Computed values

We ran HSE06 on Bi5SbO8S (P1) (remark: doubtful: it includes the strain energy of another functional's geometry) and found that its energy relative to the composition-weighted average of Bi$_6$O$_8$S and Sb$_6$O$_8$S in their R$\bar{3}$ forms is -8.490 meV per atom.